Calculated properties

compound & symmetry & method & remark & calculated E$_{gap}$ [eV] & expt. \\
\hline
Bi2In4S9 & P21/m & DD-r2SCANH with spin-orbit coupling & - & 2.36 & - \\
Si6Se & Pmma & r2SCAN+rVV10 & - & 0.00 & - \\
Ag2ZnSiS4 & I-4 & DD-r2SCANH with spin-orbit coupling & - & 3.26 & Ag2ZnSiS4 (monoclinic, Pc): band gap 3.28 eV (direct) \\
trigonal Zr$_2$ScTlSe$_6$ & P$\bar{3}$1m, no. 162 & hybrid DFT (HSE06) & - & 1.36 & - \\
orthorhombic LaLi$_3$As$_2$ & Pmn2$_1$, no. 31 & hybrid DFT (HSE06) & - & 1.53 & - \\
tetragonal GaCuK$_2$As$_2$ & P4$_2$/m, no. 84 & DD-r2SCANH with spin-orbit coupling & - & 1.90 & - \\
rhombohedral Rb$_2$O & R$\bar{3}$m, no. 166 & HSE06+D3 & - & 1.50 & - \\
Bi4Sc11MoS24 & Pm & hybrid DFT (HSE06) & - & 2.06 & - \\
triclinic Nb$_4$Na$_{13}$O$_{17}$ & P$\bar{1}$, no. 2 & hybrid DFT (HSE06) & - & 2.98 & - \\
tetragonal RhRuBaGe$_2$ & I$\bar{4}$m2, no. 119 & revTPSS & - & 0.00 & - \\
Cs2SiSb2 & Ibam & r2SCANh & - & 1.35 & - \\
orthorhombic V$_7$Nd$_8$SiO$_{32}$ & I222, no. 23 & DFT (r2SCAN) & 4f levels left out & 0.28 & - \\
rhombohedral Al$_7$Fe$_6$ & R$\bar{3}$m, no. 166 & DFT (r2SCAN) & - & 0.00 & - \\
SrCa(O2)2 & R-3 & hybrid DFT (HSE06) & - & 5.19 & - \\
rhombohedral IrB$_6$O$_{12}$ & R$\bar{3}$, no. 148 & hybrid DFT (HSE06) & - & 2.18 & - \\
cubic Ga$_3$Na$_3$Sb$_4$O$_{12}$ & I$\bar{4}$3d, no. 220 & DFT (r2SCAN) & - & 3.96 & - \\